Relaxed structures from a DFT study of Se on P's site at the In core of the 90° Shockley partial in InP (F-43m)

They can include metastable forms and reference structures, such as a clean host or a free molecule. Learned potentials proposed many of the starting structures, and made any amorphous part.

The defect in the dipole's cell (In288P287Se, net moment 1 μB), relaxed in r2SCAN:
576
Lattice="20.4103 -20.5032 0.021 22.9027 20.5032 -0.0398 0 0 16.707" pbc="T T T"
In 23.606 -16.65 0.014
P 16.278 -14.093 0.012
In 18.695 -13.239 0.011
P 11.416 -10.669 0.025
P 18.673 -10.677 0.007
In 21.087 -9.822 0.004
P 21.137 -7.262 0.003
P 28.302 -7.263 -0.001
In 8.951 -6.382 0.019
In 23.546 -6.396 -0.001
In 30.702 -6.427 0.017
P 30.777 -3.867 0.001
P 37.691 -3.926 -0.002
P 8.857 -3.811 0.017
P 23.692 -3.836 -0.005
In 3.964 -2.976 0.012
In 18.94 -2.986 -0.003
P 19.363 -0.451 -0.008
In 1.113 0.431 0.011
In 8.041 0.505 0.041
P 36.876 2.935 -0.004
P 22.072 2.993 -0.012
In 39.286 3.848 -0.023
In 17.378 3.901 -0.006
In 24.492 3.867 -0.016
P 17.438 6.442 0.002
P 24.6 6.423 -0.008
P 31.882 6.36 0.035
In 34.305 7.246 -0.005
In 19.832 7.284 -0.007
In 27.023 7.267 -0.002
P 12.648 9.794 -0.017
P 19.841 9.833 0.001
P 27.054 9.83 -0.006
In 15.044 10.631 0.027
In 22.237 10.694 -0.01
In 29.474 10.684 0.007
P 22.185 13.251 -0.015
P 29.44 13.251 -0.013
In 17.39 14.032 -0.007
In 24.588 14.105 -0.019
P 24.46 16.662 -0.034
In 19.635 17.495 -0.028
P 3.544 -0.436 0.075
In 31.872 3.776 0.102
P 15.006 13.175 0.079
In 14.574 0.595 0.177
In 33.178 -3.07 0.265
P 33.927 -0.615 0.879
In 12.138 0.621 1.544
P 36.004 -0.618 1.766
In 12.679 -6.329 2.044
P 12.778 -3.739 1.968
P 30.039 -0.494 1.996
In 25.385 0.447 1.99
In 40.848 0.445 2.049
P 11.407 3.038 2.022
In 9.065 7.29 2.031
P 17.621 -17.508 2.096
In 20.027 -16.647 2.1
P 19.91 -14.093 2.096
P 27.077 -14.038 2.071
In 15.026 -13.271 2.102
In 22.313 -13.237 2.095
P 15.036 -10.689 2.097
P 22.284 -10.681 2.09
P 29.45 -10.675 2.075
In 31.86 -9.891 2.085
In 10.214 -9.771 2.118
In 17.462 -9.828 2.098
In 24.681 -9.814 2.09
P 31.847 -7.357 2.087
P 17.519 -7.259 2.102
P 24.719 -7.261 2.086
P 10.231 -7.178 2.108
In 19.946 -6.405 2.093
In 27.121 -6.417 2.083
P 27.225 -3.861 2.073
P 5.23 -3.812 2.109
P 20.1 -3.844 2.099
In 36.517 -3.126 2.103
In 22.526 -2.965 2.08
In 29.623 -3.033 2.086
In 15.31 -2.928 2.062
P 15.903 -0.436 2.118
P 22.942 -0.425 2.058
In 4.777 0.439 2.147
In 18.284 0.43 2.107
P 4.387 2.983 2.076
P 18.506 2.985 2.082
P 25.708 2.994 2.06
In 35.542 3.713 2.085
In 28.167 3.822 2.067
In 6.735 3.927 2.054
In 13.781 3.947 2.05
In 20.901 3.858 2.081
P 35.506 6.316 2.071
P 21.005 6.414 2.083
P 28.243 6.393 2.079
P 13.836 6.476 2.081
In 30.678 7.238 2.128
In 16.245 7.264 2.091
In 23.407 7.282 2.082
P 16.244 9.807 2.111
P 23.437 9.841 2.081
P 30.704 9.823 2.096
In 18.635 10.664 2.09
In 25.848 10.699 2.081
P 18.585 13.215 2.091
P 25.814 13.262 2.073
In 20.97 14.086 2.076
In 28.228 14.128 2.081
P 20.839 16.641 2.06
In 23.224 17.511 2.053
P 22.847 20.058 2.05
In 34.229 -6.53 2.213
In 7.65 -2.916 2.151
P 33.033 2.879 2.239
P 7.248 -0.372 2.264
P 34.167 -3.998 2.386
In 32.357 0.4 2.635
P 12.325 -0.439 3.897
In 28.83 0.426 4.034
In 37.101 0.419 3.993
In 11.63 -2.902 4.111
P 26.441 -0.437 4.128
P 39.584 -0.44 4.074
P 14.919 2.974 4.12
P 7.87 3.116 4.147
In 39.283 3.835 4.138
In 10.258 3.954 4.13
P 10.256 6.49 4.121
P 24.441 16.649 4.145
In 19.641 17.526 4.139
P 21.224 -17.517 4.186
In 23.619 -16.654 4.191
P 16.275 -14.105 4.184
P 23.504 -14.101 4.182
In 18.692 -13.247 4.183
In 25.894 -13.237 4.18
P 11.42 -10.681 4.197
P 18.676 -10.687 4.18
P 25.852 -10.689 4.176
In 28.251 -9.866 4.168
In 13.834 -9.779 4.178
In 21.088 -9.829 4.178
P 21.14 -7.271 4.176
P 28.25 -7.327 4.171
P 13.866 -7.192 4.164
In 30.663 -6.585 4.181
In 16.316 -6.37 4.186
In 23.544 -6.398 4.172
In 9.027 -6.245 4.2
P 30.642 -4.065 4.158
P 37.706 -3.902 4.203
P 16.437 -3.805 4.197
P 23.685 -3.844 4.166
P 9.062 -3.633 4.207
In 3.938 -2.99 4.189
In 18.906 -2.966 4.182
In 26.092 -2.982 4.159
P 3.538 -0.447 4.182
P 19.359 -0.434 4.234
In 1.131 0.436 4.157
In 14.729 0.403 4.208
In 21.791 0.44 4.175
P 29.357 2.948 4.178
P 22.086 2.99 4.163
P 36.85 2.967 4.156
In 17.312 3.834 4.162
In 24.507 3.858 4.152
P 17.407 6.39 4.178
P 24.616 6.421 4.162
P 31.877 6.352 4.238
In 34.308 7.231 4.165
In 12.654 7.297 4.17
In 19.804 7.252 4.17
In 27.037 7.28 4.163
P 12.642 9.832 4.171
P 19.827 9.807 4.174
P 27.079 9.851 4.164
In 15.052 10.62 4.206
In 22.223 10.679 4.169
In 29.501 10.73 4.176
P 22.175 13.236 4.164
P 29.508 13.314 4.162
In 17.393 14.049 4.185
In 24.575 14.093 4.159
In 31.856 3.768 4.323
P 15.026 13.155 4.255
In 8.366 0.606 4.396
In 32.932 -3.114 4.465
P 32.249 -0.634 5.107
In 10.844 0.598 5.671
P 30.17 -0.632 5.947
P 36.129 -0.495 6.142
In 29.583 -3.123 6.232
In 40.826 0.431 6.16
In 25.357 0.462 6.244
P 11.432 3.044 6.184
In 20.892 3.844 6.247
In 13.822 3.867 6.224
In 28.133 3.855 6.241
P 13.836 6.419 6.238
In 9.063 7.285 6.224
In 23.405 7.268 6.249
P 25.802 13.242 6.245
In 20.971 14.095 6.25
In 28.215 14.103 6.244
P 20.837 16.652 6.231
In 23.223 17.523 6.232
P 22.859 20.072 6.203
P 17.599 -17.518 6.269
In 20.012 -16.66 6.273
P 19.899 -14.102 6.273
P 27.08 -14.058 6.277
In 15.068 -13.229 6.273
In 22.305 -13.247 6.271
P 15.053 -10.66 6.262
P 22.276 -10.689 6.269
P 29.45 -10.675 6.26
In 31.855 -9.87 6.285
In 10.216 -9.772 6.284
In 17.478 -9.817 6.267
In 24.673 -9.822 6.261
P 17.531 -7.256 6.26
P 24.706 -7.27 6.263
P 31.845 -7.334 6.293
P 10.231 -7.182 6.282
In 19.955 -6.404 6.263
In 27.109 -6.445 6.262
In 12.67 -6.309 6.272
P 27.189 -3.894 6.259
P 5.201 -3.845 6.267
P 20.107 -3.849 6.258
P 12.744 -3.722 6.281
In 22.53 -2.973 6.257
In 36.504 -3.039 6.273
In 7.607 -2.92 6.273
In 15.251 -2.915 6.305
P 6.991 -0.43 6.313
P 22.949 -0.435 6.26
In 4.621 0.431 6.303
In 18.129 0.435 6.31
P 4.378 2.987 6.262
P 18.483 2.979 6.253
P 25.69 3.006 6.251
In 35.633 3.838 6.28
In 6.747 3.898 6.264
P 21 6.403 6.256
P 28.233 6.416 6.259
P 35.554 6.402 6.256
In 16.232 7.25 6.268
In 30.665 7.264 6.304
P 16.242 9.796 6.292
P 23.433 9.828 6.254
P 30.7 9.84 6.27
In 18.635 10.652 6.263
In 25.845 10.681 6.252
P 18.592 13.202 6.263
In 34.238 -6.522 6.358
P 15.669 -0.38 6.422
P 33.215 2.937 6.419
P 34.188 -3.983 6.467
In 33.827 0.45 6.815
P 10.567 -0.44 8.034
In 29.123 0.432 8.179
In 37.354 0.396 8.187
In 25.887 -13.192 8.347
P 25.87 -10.646 8.349
In 28.275 -9.813 8.344
P 13.896 -7.235 8.332
P 16.485 -3.844 8.349
P 23.693 -3.835 8.349
In 26.101 -2.957 8.341
In 11.268 -2.909 8.266
P 19.367 -0.453 8.345
P 39.749 -0.452 8.29
P 26.632 -0.431 8.26
In 21.771 0.444 8.329
P 36.875 2.934 8.349
P 7.932 2.989 8.325
P 22.072 2.992 8.34
P 29.391 2.976 8.307
P 15.004 3.113 8.335
In 39.285 3.847 8.33
In 10.291 3.902 8.283
In 17.382 3.906 8.347
In 24.492 3.866 8.337
P 10.255 6.446 8.303
P 24.599 6.422 8.345
In 34.305 7.247 8.349
In 12.656 7.257 8.325
In 19.835 7.286 8.346
P 12.649 9.795 8.336
P 27.053 9.827 8.347
In 22.237 10.694 8.343
P 29.439 13.247 8.34
P 22.183 13.25 8.339
In 17.39 14.033 8.347
In 24.586 14.103 8.334
P 24.456 16.659 8.319
In 19.636 17.496 8.325
P 21.214 -17.519 8.363
In 23.605 -16.651 8.364
P 16.278 -14.094 8.366
P 23.507 -14.093 8.359
In 18.695 -13.239 8.364
P 11.416 -10.669 8.378
P 18.674 -10.677 8.36
In 13.841 -9.807 8.356
In 21.087 -9.822 8.357
P 21.137 -7.262 8.357
P 28.302 -7.262 8.352
In 8.948 -6.372 8.372
In 16.335 -6.399 8.353
In 23.546 -6.394 8.353
In 30.703 -6.428 8.37
P 30.777 -3.867 8.355
P 37.691 -3.926 8.351
P 8.851 -3.814 8.37
In 3.96 -2.98 8.363
In 18.932 -2.986 8.351
P 3.531 -0.442 8.419
In 1.107 0.43 8.362
In 8.181 0.416 8.385
P 17.443 6.447 8.355
P 31.881 6.36 8.389
In 27.022 7.265 8.351
P 19.842 9.835 8.354
In 15.044 10.632 8.38
In 29.472 10.682 8.361
P 15.006 13.176 8.432
In 14.559 0.603 8.546
In 31.871 3.776 8.456
In 33.178 -3.07 8.619
P 33.927 -0.615 9.232
In 12.067 0.599 9.793
P 36.004 -0.617 10.121
P 12.753 -3.724 10.284
P 30.039 -0.494 10.35
In 25.386 0.447 10.344
P 17.62 -17.509 10.449
P 19.909 -14.093 10.449
P 27.079 -14.049 10.419
In 22.313 -13.237 10.446
P 15.037 -10.69 10.449
P 22.284 -10.681 10.443
P 29.448 -10.672 10.428
In 31.86 -9.891 10.438
In 24.681 -9.813 10.44
P 31.847 -7.356 10.441
P 24.72 -7.261 10.439
In 19.945 -6.405 10.447
In 27.121 -6.416 10.436
In 12.672 -6.305 10.383
P 27.225 -3.861 10.426
In 22.524 -2.965 10.433
In 29.623 -3.032 10.439
In 15.281 -2.929 10.412
P 22.943 -0.425 10.412
In 40.847 0.445 10.404
P 4.385 2.983 10.426
P 11.424 3.036 10.373
P 18.509 2.984 10.433
P 25.708 2.994 10.413
In 35.542 3.712 10.438
In 28.167 3.822 10.421
In 6.741 3.911 10.376
In 13.784 3.949 10.397
In 20.903 3.857 10.434
P 35.506 6.316 10.424
P 21.006 6.413 10.436
P 28.243 6.392 10.433
P 13.841 6.479 10.432
In 9.061 7.294 10.378
In 16.248 7.268 10.443
In 23.407 7.281 10.436
P 23.436 9.84 10.435
P 30.704 9.822 10.449
In 18.636 10.667 10.443
In 25.847 10.697 10.434
P 18.585 13.217 10.445
P 25.811 13.259 10.427
In 20.97 14.087 10.429
In 28.225 14.123 10.431
P 20.839 16.641 10.414
In 23.223 17.511 10.406
P 22.845 20.057 10.404
In 20.026 -16.647 10.452
In 15.026 -13.272 10.455
In 10.213 -9.768 10.47
In 17.462 -9.827 10.45
P 17.519 -7.259 10.454
P 10.231 -7.177 10.457
P 5.22 -3.819 10.462
P 20.099 -3.844 10.45
In 36.518 -3.125 10.457
In 7.638 -2.922 10.491
P 15.91 -0.442 10.467
In 4.764 0.438 10.481
In 18.284 0.429 10.458
In 30.677 7.238 10.482
P 16.246 9.81 10.464
In 34.229 -6.53 10.566
P 7.215 -0.383 10.59
P 33.033 2.879 10.592
P 34.168 -3.997 10.739
In 32.357 0.4 10.989
P 12.35 -0.443 12.178
In 37.103 0.419 12.346
In 11.629 -2.896 12.434
P 39.586 -0.44 12.43
In 28.83 0.426 12.388
P 21.222 -17.518 12.539
In 23.615 -16.653 12.536
P 16.275 -14.105 12.537
P 23.503 -14.1 12.534
In 18.692 -13.248 12.536
In 25.892 -13.236 12.521
P 11.42 -10.681 12.549
P 18.676 -10.687 12.533
P 25.852 -10.688 12.526
In 28.25 -9.864 12.522
In 13.834 -9.777 12.527
In 21.089 -9.829 12.531
P 21.14 -7.271 12.529
P 28.25 -7.326 12.525
P 13.865 -7.19 12.501
In 30.663 -6.584 12.535
In 16.315 -6.37 12.537
In 23.544 -6.399 12.524
In 9.027 -6.247 12.547
P 30.642 -4.064 12.512
P 16.434 -3.805 12.54
P 23.686 -3.844 12.519
In 3.937 -2.991 12.54
In 18.904 -2.965 12.531
In 26.093 -2.982 12.513
P 3.536 -0.447 12.529
P 26.441 -0.437 12.482
In 1.128 0.435 12.512
In 14.733 0.413 12.541
In 21.791 0.44 12.529
P 29.357 2.948 12.532
P 14.928 2.979 12.467
P 22.086 2.991 12.517
P 36.851 2.967 12.51
P 7.868 3.138 12.494
In 17.32 3.837 12.512
In 39.283 3.835 12.492
In 24.507 3.858 12.506
In 10.264 3.972 12.459
P 17.41 6.393 12.53
P 24.616 6.421 12.516
P 10.257 6.502 12.472
In 34.308 7.231 12.518
In 12.659 7.3 12.519
In 19.806 7.254 12.523
In 27.037 7.28 12.517
P 12.643 9.834 12.524
P 19.828 9.808 12.528
P 27.08 9.851 12.517
In 22.224 10.679 12.523
In 29.501 10.73 12.528
P 22.174 13.236 12.518
P 29.508 13.315 12.513
In 17.393 14.05 12.539
In 24.575 14.093 12.512
P 24.439 16.648 12.5
In 19.642 17.527 12.493
P 37.706 -3.901 12.557
P 9.061 -3.633 12.55
P 19.359 -0.433 12.587
P 31.877 6.352 12.592
In 15.053 10.621 12.56
P 15.027 13.156 12.609
In 8.27 0.618 12.708
In 31.856 3.768 12.677
In 32.933 -3.114 12.818
P 32.25 -0.634 13.461
In 10.806 0.678 13.804
P 30.17 -0.632 14.301
P 36.13 -0.495 14.496
In 40.828 0.432 14.515
P 11.435 3.045 14.526
P 17.6 -17.518 14.623
In 20.013 -16.66 14.626
P 19.9 -14.102 14.627
P 27.075 -14.041 14.627
In 15.068 -13.228 14.626
In 22.305 -13.246 14.624
P 15.052 -10.658 14.612
P 22.276 -10.689 14.623
P 29.45 -10.674 14.614
In 31.855 -9.87 14.639
In 10.217 -9.775 14.637
In 17.478 -9.817 14.62
In 24.673 -9.822 14.613
P 17.531 -7.256 14.611
P 24.706 -7.271 14.616
P 31.845 -7.334 14.647
P 10.232 -7.182 14.633
In 19.955 -6.405 14.616
In 27.109 -6.445 14.616
In 12.677 -6.326 14.612
P 27.189 -3.894 14.612
P 5.206 -3.841 14.622
P 20.107 -3.849 14.608
P 12.758 -3.728 14.605
In 29.583 -3.123 14.586
In 22.531 -2.974 14.61
In 36.504 -3.039 14.627
In 7.616 -2.931 14.612
P 22.949 -0.436 14.614
In 25.357 0.462 14.599
P 4.372 2.989 14.614
P 18.483 2.98 14.608
P 25.69 3.006 14.605
In 20.893 3.844 14.601
In 35.634 3.838 14.633
In 6.728 3.922 14.598
In 13.832 3.865 14.568
In 28.134 3.855 14.595
P 13.834 6.417 14.59
P 21 6.404 14.61
P 28.233 6.417 14.613
P 35.554 6.403 14.61
In 16.232 7.249 14.62
In 9.064 7.287 14.577
In 23.405 7.269 14.603
P 16.242 9.795 14.646
P 23.434 9.829 14.608
P 30.7 9.841 14.623
In 18.635 10.651 14.616
In 25.846 10.683 14.605
P 18.593 13.201 14.617
P 25.804 13.245 14.598
In 20.971 14.095 14.604
In 28.216 14.104 14.594
P 20.838 16.652 14.585
In 23.223 17.523 14.586
P 22.862 20.073 14.56
In 34.238 -6.521 14.712
In 15.27 -2.918 14.654
P 6.988 -0.434 14.665
In 4.605 0.432 14.65
In 18.132 0.436 14.661
In 30.666 7.264 14.657
P 34.188 -3.983 14.821
P 15.664 -0.38 14.762
P 33.216 2.937 14.773
In 33.828 0.45 15.168
Se 10.55 -0.463 16.354
In 29.123 0.432 16.533
In 37.355 0.397 16.54
In 11.316 -3.089 16.636
P 39.748 -0.453 16.644
P 26.632 -0.431 16.614
In 10.3 3.902 16.628
P 21.216 -17.518 16.717
P 23.506 -14.093 16.713
In 25.884 -13.187 16.703
P 25.87 -10.642 16.704
In 13.843 -9.809 16.709
In 28.276 -9.813 16.699
P 13.897 -7.234 16.685
In 16.339 -6.403 16.706
P 16.493 -3.847 16.7
In 26.101 -2.957 16.694
In 21.77 0.445 16.683
P 7.917 3.049 16.677
P 29.391 2.976 16.66
P 14.994 3.109 16.689
P 10.255 6.443 16.656
In 12.658 7.256 16.678
